Simulation summary

1. rhombohedral CdScSbTe (R3m): DFT-PBEsol cell volume per atom 34.5 Å³/atom
2. tetragonal MgCdO2 (I-42d): DFT (LDA) elastic stiffness constant C13 113.3 GPa, elastic stiffness constant C33 135.2 GPa, elastic stiffness constant C44 50.96 GPa, ν_H 0.386, longitudinal wave velocity of the polycrystalline aggregate 5.574 km/s, transverse sound velocity v_t of the polycrystalline aggregate 2.400 km/s